Simulation summary

tantalum vanadium iron phosphide (TaV3Fe4P4) (#6)
functional: optB86b-vdW
density of electronic states g(E) within roughly 0.4 eV on either side of the Fermi level: 0.725 states/eV per atom

Ti2CSb (#166), boron substituting for carbon, 1/7 substitution
functional: MS1
density of electronic states g(E) within roughly 0.4 eV on either side of the Fermi level: 0.781 states/eV per atom